Calculated properties

Within DFT (PBEsol), a sheet of InSe (uniaxial strain ε$_{yy}$ = +1.2%, y in-plane and ⊥ shortest lattice vector) is found to have an effective mass of electrons of 0.17 m0. Mg$_{2}$HgSe$_{2}$S in Cmc2$_{1}$ was studied in DFT (r2SCAN), where its atomic volume equals 26.0 Å³ per atom. Within bond-order (force field), wurtzite ZnTe in P6$_{3}$mc ((0001) in-plane biaxial strain of +2.4%) is found to have a strain energy E$_{s}$ of 8.904 meV per atom and a mean in-plane stress (negative in compression) of 2.050 GPa. Within DFT (PBEsol), layered alpha-LiAlO$_{2}$ ((0001) in-plane biaxial strain of +1.2%) is found to have a perpendicular strain ε$_{⊥}$ along the (0001) normal of -0.299 %. Within WC, a sheet of CuTe$_{2}$Cl is found to have an electron affinity (EA) of 4.11 eV. Within WC, V2W2CN3 in Pmm2 is found to have an average DOS within approximately ±0.2 eV of the Fermi level of 0.291 states/eV per atom. Mg2In2O5 in P63/mmc (+1% biaxial strain in the (11-20) plane) was studied in PET-MAD-S 1.6 (machine-learned potential), where its strain energy E$_{s}$ equals 1.403 meV per atom and its mean in-plane stress (negative in compression) equals 1.749 GPa. EuBiO$_{2}$Cl in Cmcm was studied in PBE+U, where its unit-cell parameter a equals 5.780 Å, its length of lattice vector b equals 12.66 Å and its lattice parameter c equals 5.665 Å.